An O atom (neighbours Ga at 1.90 Å (which has 4 O), In at 2.13 Å (5 O), In at 2.14 Å (5 O); 2.67 Å from the defect) at an O vacancy (charge 0; the missing O was bonded to 1 In, 1 Ga and 1 Zn; nearest metals In at 1.8 Å, Zn at 1.9 Å, Ga at 2.3 Å, In at 2.9 Å and In at 3.5 Å) in am-InGaZnO4 (spectral broadening 1 eV, measured ZnO peak used as the energy calibration standard) was studied in r2SCAN with a full core hole (remark: such values missed their lab check; a learned potential made the glass), where its photon energy at which the O K-edge absorption cross section first reaches 0.25 Mb equals 531.50 eV, its center of mass of the O K-edge XAS spectrum between 528 and 548 eV equals 538.55 eV, its energy position of peak 1 of 3 in the O K-edge X-ray absorption near-edge structure equals 532.8 eV, its hν at the 2nd of 3 O K-edge absorption maxima equals 536.5 eV and its energy of the 3rd of 3 absorption maxima at the oxygen K edge equals 542.7 eV.